Calculated properties

Q: What does r²SCAN+rVV10 give for the reaction SiH4 → SiH3* + H* (opening one of the surface's Si-O bonds) on dehydrated surface of amorphous SiO₂ bearing strained, exposed Si centers and 1.4 free OH groups per square nanometer (simulation cell cross-section 1.45 nm²) (remark: one patch of a glass that a learned potential made; the slab has a lower form)?
A: The r(Si–O) for the bond formed, product structure is 1.64 Å and the r(H–Si) for the bond formed, product structure is 1.46 Å.